amorphous HfO₂ surface with an OH density of 6.7 nm⁻², diethylzinc adsorbed on a full inhibitor layer of aniline (bound by aniline + OH* → C6H6N* + H2O; 4.2 per nm²), A = 1.19 nm², P = 10 Pa by transition-state theory on rev-vdW-DF2//r2SCAN+rVV10 (remark: not checked against measurements; one patch of a glass that a learned potential made; with estimated vibrations) => log10 of the equilibrium fractional coverage by the intact molecule, ignoring reactions (250 °C) -9.3
bare ruthenium(0001), tris(tert-butoxy)(hydroxy)silane adsorbed on a full inhibitor layer of butanethiol (bound by BuSH → C4H9S* + ½ H2; 5.7 per nm²), A = 1.57 nm², P = 10 Pa by transition-state theory on optB88-vdW//r2SCAN+rVV10 (remark: not checked against measurements; with estimated vibrations) => log10 of the equilibrium fractional coverage by the intact molecule, ignoring reactions (250 °C) -7.2
O-covered TiN(111) (1 ML O in the sites the next N layer would occupy), 1/3 of the O carrying H, bis(ethylbenzene)molybdenum adsorbed, 1.62 nm² surface unit cell by RPBE//r2SCAN+rVV10 (remark: not checked against measurements) => molecular adsorption energy (negative if bound) 0.31 eV
bare W(110), reaction HfCpCl3 → C5H4Cl3Hf* + H* (by C-H scission; HfCpCl3 = trichloro(cyclopentadienyl)hafnium) at a full inhibitor layer of aniline (bound by aniline → C6H6N* + ½ H2; 2.7 per nm²), 1.48 nm² cell, gas at 10 Pa by transition-state theory on rev-vdW-DF2//r2SCAN+rVV10 (remark: not checked against measurements; assumes that the H is carried off; with estimated vibrations) => log10 of the net rate per site in s⁻¹, ignoring competing reactions (150 °C) -11.6, log10 of the net rate per site in s⁻¹, ignoring competing reactions (250 °C) -9.8, log10 of the net rate per site in s⁻¹, ignoring competing reactions (350 °C) -8.4
α-cristobalite SiO2(101) with 4.9 Cl per nm², (cyclopentadienyl)tris(dimethylamido)hafnium adsorbed, 1.63 nm² cell, gas at 10 Pa by transition-state theory on rev-vdW-DF2//r2SCAN+rVV10 (remark: not checked against measurements) => log10 of the equilibrium fractional coverage by the intact molecule, ignoring reactions (250 °C) -9.9
bare copper(111), reaction Ru(EtCp)2 → C14H17Ru* + H* (by C-H scission; Ru(EtCp)2 = bis(ethylcyclopentadienyl)ruthenium) at a full inhibitor layer of 1-hexene (bound by BuCHCH2 → C6H11* + ½ H2; 2.7 per nm²), less one molecule per cell,, 1.48 nm² surface unit cell by r2SCAN+rVV10 (remark: an unconfirmed saddle) => reacting C-H distance at the transition state 1.67 Å, reacting H-Cu distance at the transition state 1.62 Å, reacting C-Cu distance at the transition state 2.98 Å